Simulation summary

zinc bismuth chloride (ZnBiCl) in Cmcm by DFT (LDA) → energy of formation -0.53 eV/atom
Lu-Y-Pd-Al compound LuYPd4Al2 in P-6m2 by hybrid DFT (HSE06) (remark: doubtful: it includes the strain energy of another functional's geometry) → energy of formation -1.10 eV/atom